Simulation summary

tetragonal SnO, interstitial Pd atom by DD-RSH-CAM => d_NN(Pd–Sn) at q = 0 2.49 Å